Q: What does rev-vdW-DF2 give for a vacancy of N in free-standing monolayer h-BN (remark: not checked against measurements)?
A: The formation enthalpy of the neutral defect with respect to N<sub>2</sub>(g) is 7.68 eV, the neutral-state formation energy at the B-rich chemical potential limit is 5.13 eV and the neutral-state formation energy at the N-rich chemical potential limit is 7.68 eV.

Q: What does r²SCAN+rVV10 give for an adjacent V_W–H_ad pair in a free-standing 2H-WSe<sub>2</sub> monolayer (remark: not checked against measurements)?
A: The formation energy when neutral (from H2 gas and bcc W) is 5.23 eV.

Q: What does r²SCAN+rVV10 give for Nb_Mo in free-standing monolayer 2H-MoTe<sub>2</sub> (remark: a lower bound, as the guest's own compounds aren't counted; not checked against measurements)?
A: The formation energy at q = 0 under molybdenum-rich conditions with body-centered cubic niobium as the Nb source is -0.55 eV and the formation energy at q = 0 under tellurium-rich conditions with body-centered cubic niobium as the Nb source is -1.21 eV.

Task: estimate the r²SCAN+rVV10 result for Si on Hf's site in free-standing monolayer 1T-HfS2 (remark: not checked against measurements).
Answer: formation energy when neutral (from diamond-structure Si and hcp Hf) 4.32 eV

Task: estimate the r²SCAN+rVV10 result for Sb adatom on freestanding monolayer 1T-PtS<sub>2</sub> (remark: not checked against measurements).
Answer: formation energy in the neutral charge state (μ_Sb from bulk Sb) 1.72 eV

Q: What does r²SCAN+rVV10 give for F adatom on freestanding monolayer 1T-ZrS<sub>2</sub> (remark: depends on the cell's size; not checked against measurements)?
A: The formation enthalpy of the neutral defect with respect to F<sub>2</sub>(g) is -1.70 eV.

Q: What does rev-vdW-DF2 give for Ta_Mo in free-standing monolayer 2H-MoS<sub>2</sub> (remark: a lower bound, as the guest's own compounds aren't counted; not checked against measurements)?
A: The formation energy at q = 0 under molybdenum-rich conditions with body-centered cubic tantalum as the Ta source is -0.19 eV and the formation energy at q = 0 under sulfur-rich conditions with body-centered cubic tantalum as the Ta source is -2.87 eV.

Task: estimate the rev-vdW-DF2 result for Sn_Se in free-standing monolayer 2H-MoSe<sub>2</sub> (remark: not checked against measurements).
Answer: formation energy when neutral (from α-Sn and solid Se) 2.56 eV

Task: estimate the rev-vdW-DF2 result for an adatom of Au on free-standing monolayer WS2 (2H) under 2% biaxial compression (remark: not checked against measurements).
Answer: ΔH<sub>f</sub>(q = 0) vs fcc Au 2.55 eV

Task: estimate the HSE result for Pt on Pd's site in free-standing monolayer PdSe2 (pentagonal) (remark: a hybrid suits the metal reservoir poorly; not checked against measurements).
Answer: formation energy when neutral (from fcc Pt and fcc Pd) -0.05 eV

Task: estimate the r²SCAN+rVV10 result for C_S point defect in suspended monolayer 1T-SnS<sub>2</sub> (remark: a lower bound, as the guest's own compounds aren't counted; not checked against measurements).
Answer: formation energy of the neutral defect under Sn-rich conditions, with C from graphite 4.37 eV and formation energy of the neutral defect under S-rich conditions, with C from graphite 5.06 eV

Q: What does HSE give for Bi_Sn point defect in suspended monolayer 1T-SnSe<sub>2</sub> (remark: not checked against measurements)?
A: The neutral defect formation energy (solid bismuth and α-tin references) is 1.16 eV.

Q: What does rev-vdW-DF2 give for Zn on Sn's site in free-standing monolayer SnS (puckered) (remark: not checked against measurements)?
A: The formation energy when neutral (from hcp Zn and α-Sn) is 0.04 eV.

Task: estimate the rev-vdW-DF2 result for OH substituting for S in freestanding single-layer GaS (remark: not checked against measurements).
Answer: formation energy when neutral (from O2 gas, H2 gas and α-S) -0.36 eV

Q: What does HSE give for Re_Zr point defect in suspended monolayer 1T-ZrSe<sub>2</sub> (remark: a hybrid suits the metal reservoir poorly; not checked against measurements)?
A: The formation energy when neutral (from hcp Re and hcp Zr) is 4.50 eV.